DFT results

Within MACE-MPA-0 (machine-learned potential), W₂RuFe₃ (Ama2, orthorhombic) is found to have a ΔHf of 0.03 eV atom⁻¹.

Within LDA, L10 MnPd (remark: doubtful: it includes the strain energy of another functional's geometry) is found to have a ΔHf of 0.07 eV atom⁻¹.

Within r2SCAN, Al3P3N8 (P-6) (remark: doubtful: it includes the strain energy of another functional's geometry) is found to have a ΔHf of -0.95 eV atom⁻¹.

Within WC, TaVCo₆ (P6̄m2, hexagonal) (remark: doubtful: it includes the strain energy of another functional's geometry) is found to have a ΔHf of -0.21 eV atom⁻¹.

Within WC, ordered Hf₀.₅Zr₀.₅N (P4mm, tetragonal) (remark: doubtful: it includes the strain energy of another functional's geometry) is found to have a ΔHf of -1.94 eV atom⁻¹.

Within PBEsol, CaZnO₂ (C2/m, monoclinic) is found to have a ΔHf of -2.20 eV atom⁻¹.

HgZnS2 (P3m1) was studied in PBE+D3(BJ), where its ΔHf equals -0.58 eV atom⁻¹.

Within PBE, HfTaSi4 (F222) is found to have a ΔHf of -0.48 eV atom⁻¹.

Within LAK, TaFePtNi (P4mm, tetragonal) (remark: doubtful: it includes the strain energy of another functional's geometry) is found to have a ΔHf of -0.25 eV atom⁻¹.

Within PET-OMat-S (machine-learned potential), SnSi (I212121) is found to have a ΔHf of 0.14 eV atom⁻¹.

Within PBE+D3, AgGaSSe (P3m1, trigonal) (remark: doubtful: it includes the strain energy of another functional's geometry) is found to have a ΔHf of -0.14 eV atom⁻¹.

Ag5AsBr2 (R-3m) was studied in r2SCAN (remark: doubtful: it includes the strain energy of another functional's geometry), where its ΔHf equals -0.10 eV atom⁻¹.

In experiments on GaP (sphalerite, F-43m), the formation enthalpy is -24.4 kcal/mol (298 K, dissociation pressure). wurtzite GaP was studied in PBE, where its ΔHf equals -0.41 eV atom⁻¹.

ordered Sn₀.₂Si₀.₈C (P3m1, trigonal) was studied in PET-OMat-S (machine-learned potential), where its ΔHf equals 0.06 eV atom⁻¹.

Within PBEsol+D3(BJ), In2SeS (R3m) is found to have a ΔHf of -0.50 eV atom⁻¹.

Mg4TiSnO8 (F-43m) was studied in r2SCAN, where its ΔHf equals -2.87 eV atom⁻¹.

CuGaSeTe (P4/mmm) was studied in r2SCAN, where its ΔHf equals -0.18 eV atom⁻¹.

Within PBEsol, ScGaTe₂H₂ (Pmm2, orthorhombic) is found to have a ΔHf of -0.37 eV atom⁻¹.

Within PBEsol, Cu₃NiAl₄ (R3, rhombohedral) is found to have a ΔHf of -0.29 eV atom⁻¹.

Sn₂Mo₂N₅F₅ (Pm, monoclinic) was studied in PBEsol, where its ΔHf equals -0.95 eV atom⁻¹.

Within PET-OMAD-S (machine-learned potential), W2GeSi3 (Cmmm) is found to have a ΔHf of -0.32 eV atom⁻¹.

When La2O3 (P-3m1) is measured, the formation enthalpy is -430.5 kcal/mol, or -3.734 eV/atom (298 K). La₂O₃ (P6/mmm, hexagonal) (relaxed from P6̄2m) was studied in PBEsol, where its ΔHf equals -3.23 eV atom⁻¹.

Within rev-vdW-DF2, GeInSb₃Te₇ (P3m1, trigonal) is found to have a ΔHf of -0.15 eV atom⁻¹.

Experimentally, FeCO3 (R-3c) has a formation enthalpy of -740.57 kJ/mol (siderite, 298 K). siderite (FeCO3) (R-3c) was studied in revTPSS (remark: doubtful: it includes the strain energy of another functional's geometry), where its ΔHf equals -1.14 eV atom⁻¹.

In experiments on TaN (phase not stated), the formation enthalpy is -252.3 kJ/mol (298 K). TaN (P63/mmc) was studied in PBE, where its ΔHf equals -1.06 eV atom⁻¹.

Y₂PTe₂S (P3̄m1, trigonal) was studied in PBE, where its ΔHf equals -0.85 eV atom⁻¹.

Within PET-OMat-S (machine-learned potential), Ru₂PtPd₂Ni₃ (Pmm2, orthorhombic) is found to have a ΔHf of 0.17 eV atom⁻¹.

Within PBEsol, ordered Hf₀.₅Zr₀.₅Se₂ (P2₁/c, monoclinic) is found to have a ΔHf of -1.20 eV atom⁻¹.

ordered MoS₀.₇₅Se₀.₅Te₀.₇₅ (P3m1, trigonal) was studied in rSCAN (remark: doubtful: it includes the strain energy of another functional's geometry), where its ΔHf equals -0.62 eV atom⁻¹.

CdAs₂O₆ (P3̄1m, trigonal) was studied in PBEsol, where its ΔHf equals -1.20 eV atom⁻¹.

Within MS2, scheelite-type LuVO4 (I41/a) (remark: doubtful: it includes the strain energy of another functional's geometry) is found to have a ΔHf of -3.08 eV atom⁻¹.

Within MACE-MPA-0 (machine-learned potential), MnBi₂Te₄ (R3̄m, rhombohedral) (remark: doubtful: it includes the strain energy of another functional's geometry) is found to have a ΔHf of -0.23 eV atom⁻¹.